DFT results

- Y2Se3, sheet: GGA-PBE avg. NN distance rNN 2.815 Å, separation of the outermost nuclei along the surface normal 6.481 Å, unit-cell edge length a 4.151 Å, mean bond length between the Y site and its 6 nearest neighbours 2.901 Å
- Zr3Si3N8 (R3, no. 146), on the lattice of Ge3Si3N8: GGA-PBEsol avg. NN distance rNN 1.852 Å, mean bond length between the Zr site and its 4 nearest neighbours 2.045 Å
- Co2RuAl (Fm-3m, no. 225), on the lattice of Co2FeAl: GGA-PBEsol avg. NN distance rNN 2.435 Å, mean bond length between the Ru site and its 8 nearest neighbours 2.435 Å
- lithium niobate-type TiFeO3, +2.4% uniaxial strain along [0001], other dimensions held: GGA-PBE avg. NN distance rNN 1.944 Å, shortest center-to-vertex distance in the Fe coordination polyhedron 2.074 Å, longest Fe bond length in the first coordination shell 2.135 Å
- TiTaO4 (Pnc2, no. 30), on the lattice of ScTaO4: GGA-PBEsol avg. NN distance rNN 1.984 Å, mean bond length between the Ti site and its 6 nearest neighbours 2.061 Å
- Li2MnF6 (P42/mnm), -2.4% biaxial strain in the (001) plane, other dimensions held: GGA-PBEsol avg. NN distance rNN 1.838 Å, shortest center-to-vertex distance in the F coordination polyhedron 1.805 Å, longest F bond length in the first coordination shell 2.015 Å
- CsAuSe (Cmcm, no. 63), +3.6% uniaxial strain along [100], other dimensions held: GGA-PBE avg. NN distance rNN 2.856 Å, shortest center-to-vertex distance in the Se coordination polyhedron 2.452 Å, longest Se bond length in the first coordination shell 2.452 Å
- HfSi2O6 (C222, no. 21), -2.4% biaxial strain in the (100) plane, other dimensions held: GGA-PBE avg. NN distance rNN 1.657 Å, shortest center-to-vertex distance in the Hf coordination polyhedron 1.936 Å, longest Hf bond length in the first coordination shell 1.936 Å